We ran HSE06 on r²SCAN+rVV10 geometries on zinc blende AlN with Lu on 4.17% of the cation sites (stress-free, one quasi-random Al46Lu2N48 cell) (remark: not checked against measurements) and found that its energy above the wurtzite phase is 58.9 meV per formula unit.
When NaCl-type Al$_{0.83}$Sc$_{0.17}$N with Ga substituting 50% of the cations (zero stress, one Ga$_{24}$Al$_{16}$Sc$_{8}$N$_{48}$ special quasirandom structure (SQS)) is calculated with r²SCAN (remark: the same calculation in r2SCAN+rVV10 missed its lab check), the energy above the wurtzite phase is 516.2 meV per formula unit.
When h-BN-like Al$_{0.83}$Sc$_{0.17}$N with 2.08% La substitution on the cation sublattice, layers constrained to be planar (zero stress, one Al$_{39}$Sc$_{8}$LaN$_{48}$ special quasirandom structure (SQS)) is calculated with r²SCAN (remark: not checked against measurements), the energy above the wurtzite phase is 180.5 meV per formula unit.
When B3-type Al$_{0.67}$Sc$_{0.33}$N with Ga at 8.33% cation-site occupancy (zero stress, one Al$_{28}$Sc$_{16}$Ga$_{4}$N$_{48}$ special quasirandom structure (SQS)) is calculated with r²SCAN (remark: not checked against measurements), the energy above the wurtzite phase is 94.9 meV per formula unit.
When cubic zinc-blende GaN with 25% of the cations substituted by Mg and 25% by Zr (zero stress, one Ga$_{24}$Mg$_{12}$Zr$_{12}$N$_{48}$ special quasirandom structure (SQS)) is calculated with r²SCAN+rVV10 (remark: not checked against measurements), the energy above the wurtzite phase is 66.3 meV per formula unit.
We ran PBEsol on cubic zinc-blende GaN with 12.5% of the cations substituted by Zn and 12.5% by Hf (zero stress, one Ga$_{36}$Zn$_{6}$Hf$_{6}$N$_{48}$ special quasirandom structure (SQS)) (remark: not checked against measurements) and found that its energy above the wurtzite phase is -0.6 meV per formula unit.